Simulation summary

At the PBEsol level, ScAsSe<sub>3</sub> (space group P2<sub>1</sub>/m, monoclinic) (remark: doubtful) shows a direction-averaged optical dielectric constant of 15.41 and a directionally averaged long-wavelength refractive index of 3.926.
At the r2SCAN+D3(BJ)-ATM level, Na2Li2TiO4 (space group C2/m) (on the lattice of Na2Li2HfO4) shows a direction-averaged optical dielectric constant of 3.423 and a directionally averaged long-wavelength refractive index of 1.850.
According to PBEsol, Ca<sub>2</sub>TeF<sub>2</sub> (space group Fmmm, orthorhombic) (remark: doubtful: it relaxed to a cell whose proportions differ from the given one's by over 8%) has a direction-averaged optical dielectric constant of 5.146 and a directionally averaged long-wavelength refractive index of 2.268.
At the SG4 level, NaScTi<sub>2</sub>O<sub>6</sub> (space group R3, rhombohedral) shows a direction-averaged optical dielectric constant of 5.666, a directionally averaged long-wavelength refractive index of 2.380 and an optical anisotropy Δn (n<sub>e</sub> − n<sub>o</sub>) of -0.152.
According to r2SCAN+D3(BJ), Sc<sub>2</sub>InAuO<sub>6</sub> (space group P-1, triclinic) has a direction-averaged optical dielectric constant of 5.287 and a directionally averaged long-wavelength refractive index of 2.299.
At the PBEsol level, K<sub>3</sub>Cu<sub>3</sub>Sb<sub>2</sub> (space group R-3m, rhombohedral) (remark: doubtful) shows a direction-averaged optical dielectric constant of 8.889 and a directionally averaged long-wavelength refractive index of 2.981.
According to GAM, NaCaLaBr6 (space group P3) has a direction-averaged optical dielectric constant of 4.237, a directionally averaged long-wavelength refractive index of 2.058 and an optical anisotropy Δn (n<sub>e</sub> − n<sub>o</sub>) of 0.059.
According to N12, CsAgO2 (space group Pmmm) (remark: doubtful) has a direction-averaged optical dielectric constant of 5.548 and a directionally averaged long-wavelength refractive index of 2.355.